DFT (LDA) run on Cd6SeSTe4 [C2] (remark: doubtful: this method may have relaxed the cell to another structure than the given one) finished: formation energy from the elements = -0.32 eV atom⁻¹
DFT-PBEsol run on Sr2Al3Ge [P-6m2] finished: DOS near E_F (about ±0.2 eV) = 0.507 states/eV per atom, orientationally averaged unscreened plasma frequency = 3.614 eV, intraband plasma energy for polarisation parallel to the basal plane = 4.284 eV, c-axis unscreened plasma energy = 1.569 eV, ⟨ρλ⟩ (orientational average) = 20.59 10⁻¹⁶ Ω m², basal-plane ρλ = 14.79 10⁻¹⁶ Ω m²
DFT-PBEsol run on BiIn2Sb3Te2 [P1] finished: formation energy from the elements = -0.10 eV atom⁻¹
DFT-PBEsol run on CsRbK2Cl4 [P2/m] finished: mean atomic volume = 34.1 Å^3/atom
DFT-HSE06 run on CsVF3 [Pm-3m] finished: theoretical band gap = 4.89 eV
PET-OMat-S (machine-learned potential) run on K3Cs5S2Se2 [Cm], uniaxial strain ε = +2.4% along [100] finished: mean atomic volume = 44.9 Å^3/atom
evGW0@PBEsol run on Zr2N2Se [C2/m] finished: theoretical band gap = 1.02 eV
DFT-PBEsol run on K2S [Fm-3m], uniaxial strain ε = +3% along [111] finished: lowest zone-centre optic mode frequency (negative when imaginary) = 123.7 1/cm, lattice thermal conductivity at 300 K, averaged over x, y and z = 3.079 W/(m·K), κ_ph(300 K) perpendicular to the c axis = 3.185 W/(m·K), phonon thermal conductivity along the c-axis at 300 K = 2.868 W/(m·K), average lattice thermal conductivity of the isotopically pure crystal at 300 K = 3.098 W/(m·K)
DFT-PBEsol run on Hf3AgCu2 [P4/mmm] finished: lowest zone-centre optic mode frequency (negative when imaginary) = 59.40 1/cm
BEEF-vdW run on GaBr2I [P-1], pressurized to 2 GPa finished: mean atomic volume = 34.0 Å^3/atom
DFT-PBEsol run on AuCs5O2Te [P4/mmm] finished: mean atomic volume = 37.7 Å^3/atom
DFT-PBEsol run on Pd3AgCu2 [P-3m1], +3.6% shear strain between [11-20] and [0001] (remark: without LO-TO splitting) finished: maximum zone-center phonon frequency (no LO-TO splitting) = 255 1/cm